DFT results

| compound | symmetry | system | functional | remark | result | experimental value |
|---|---|---|---|---|---|---|
| monoclinic MgLaSc₂Pt₂ | C2/m | - | HSE12s | - | DOS near EF (about ±0.4 eV) 0.640 states/eV per atom | - |
| rhombohedral PbGe₄SSe₄ | R3m | - | r²SCAN | - | formation energy from the elements -0.26 eV/atom | - |
| orthorhombic TaVGa₂ | Amm2 | -0.8% equibiaxial strain in (001) | HSE | - | lowest zone-centre optic mode frequency (negative when imaginary) 44.99 cm⁻¹ | - |
| YBiO4 | I41/amd | - | r²SCAN+D3(BJ)-ATM | - | V/N 15.5 A^3/atom | - |
| trigonal Ba₂SH₂ | P-3m1 | pressurized to 4.5 GPa | GGA-PBEsol | without LO-TO splitting | highest optical phonon frequency at Γ 818 cm⁻¹ | - |
| tetragonal Hf₂ZnNi₃Al₂ | P-4m2 | - | r²SCAN+rVV10 | - | V/N 14.1 A^3/atom | - |
| trigonal Mg₅HgSe₄Te₂ | P3m1 | - | TASK | - | electron effective mass 0.24 mₑ | - |
| tetragonal La₂IrCuC | P4/mmm | - | HSE | - | lowest zone-centre optic mode frequency (negative when imaginary) 18.60 cm⁻¹ | - |
| rhombohedral ZnSi | R-3m | - | r²SCAN | - | V/N 14.5 A^3/atom | - |
| tetragonal TaTiCo₆ | P4/mmm | - | HSE | - | DOS near EF (about ±0.2 eV) 0.215 states/eV per atom | - |
| Hf2CSb | R-3m | on the lattice of Ti2CSb | GGA-PBEsol | - | DOS near EF (about ±0.2 eV) 0.504 states/eV per atom; avg. Fermi velocity vF 5.443 10⁵ m/s; direction-averaged ωp 5.690 eV; ab-plane unscreened plasma frequency 6.290 eV; c-axis Drude plasma frequency 4.241 eV; ρ0λ averaged over transport directions 9.985 10⁻¹⁶ Ω m² | - |
| monoclinic Ga₃AlN₂P₂ | Cm | under uniaxial strain of +1.5% in the [010] direction | B1WC | - | calculated band gap 1.02 eV | - |
| WZ GaAs | - | - | r²SCAN | - | calculated band gap 0.97 eV | GaAs (cubic, F-43m): band gap = 1.42 eV (direct) |
| tetragonal BaBe₂Sb₂ | I4/mmm | - | MACE-MPA-0 (machine-learned potential) | - | lowest zone-centre optic mode frequency (negative when imaginary) 43.20 cm⁻¹ | - |
| LaAu2Pt3 | Cmmm | - | LDA | - | formation energy from the elements -0.60 eV/atom | - |
| tetragonal CaLu₂Ru | P4/mmm | keeping the CaY₂Ru lattice | optB88-vdW | doubtful | avg. Fermi velocity vF 2.840 10⁵ m/s | - |
| Ag2ZnPbS4 | I-4 | -1.5% biaxial strain in the (001) plane | LDA+U | - | calculated band gap 0.00 eV | - |
| orthorhombic Ga₃AlAs₂Sb₂ | Pmm2 | -0.8% equibiaxial strain in (100) | r²SCAN | - | V/N 25.5 A^3/atom | - |
| orthorhombic Y₃Au₃Ag₃Al₂Ga | Imm2 | under uniaxial strain of +2.4% in the [001] direction | HSE | - | DOS near EF (about ±0.4 eV) 0.305 states/eV per atom | - |
| monoclinic Zn₄AsPN₆ | Cm | - | r²SCAN | - | lattice constant a 5.510 Å; b-axis lattice constant 9.457 Å; unit-cell parameter c 5.046 Å; ρ_calc 5.702 g cm⁻³; ⟨dNN⟩ 1.795 Å; β angle of the conventional unit cell 90.32 ° | - |
| orthorhombic BiGaO₃ | Pmc2₁ | - | HSE | - | calculated band gap 3.66 eV | - |
| tetragonal Mo₃WO₁₂ | P4 | - | GGA-PBEsol | - | V/N 13.5 A^3/atom | - |
| orthorhombic MoPt | Pmma | - | PBEsol+DMFT | - | largest local d moment surviving at long times in the paramagnet 0.107 μ_B; largest instantaneous d-shell magnetic moment 1.751 μ_B; quasiparticle mass renormalisation 1.084 | - |
| NiAg2Sn2 | P-6m2 | - | r²SCAN-L | - | formation energy from the elements 0.02 eV/atom | - |
| trigonal Ga₄Al₂PSb₅ | P3m1 | - | r²SCAN | without LO-TO splitting | highest optical phonon frequency at Γ 347 cm⁻¹ | - |
| monoclinic Mg₂CdZnO₄ | Cm | - | MACE-MPA-0 (machine-learned potential) | - | V/N 13.3 A^3/atom | - |
| monoclinic Ba₂Y₂O₅ | C2/m | under uniaxial strain of -1.5% in the [100] direction | GGA-PBEsol | - | low-frequency dielectric constant 17.1 | - |
| VTiCN | P4/nmm | - | GGA-PBEsol | - | lattice constant a 2.939 Å; unit-cell parameter c 8.379 Å; ρ_calc 5.730 g cm⁻³; ⟨dNN⟩ 2.046 Å | - |
| rhombohedral KNa₄I₅ | R-3m | - | GGA-PBEsol | - | lowest zone-centre optic mode frequency (negative when imaginary) 29.11 cm⁻¹; mean electronic dielectric constant ε∞ 3.368; direction-averaged n(0) 1.835; optical birefringence (extraordinary minus ordinary) 0.001 | - |
| MgBi2 | I4122 | - | LDA | - | V/N 31.4 A^3/atom | - |
| Cs3AgAuCl2Br3 | I4mm | - | LDA | - | formation energy from the elements -1.35 eV/atom | - |
| tetragonal MgZrRuAg | P4mm | keeping the MgZrRuRh lattice | r²SCAN | - | bulk resistivity at room temperature 20.2 μΩ cm | - |